compound; space group; method; remark; theoretical semilocal surface band gap [eV]
ZrTe3O8; No. 206; a search for surface states (r2SCAN); "may differ on a face or cut of like energy; a learned potential puts a cut that couldn't be used 0.10 J/m² lower; the crystal distorts in a learned potential"; 3.35
tetragonal Bi4Ti3O12; -; a search for surface states (r2SCAN); "a learned potential puts a cut that couldn't be used 0.13 J/m² lower; the crystal distorts in a learned potential"; 1.98
AgCuMgSiTe3Se; Pc; a search for surface states (r2SCAN+rVV10); -; 1.27
Al4Ge3O12; No. 10; a search for surface states (r2SCAN); may differ on a face or cut of like energy; 2.86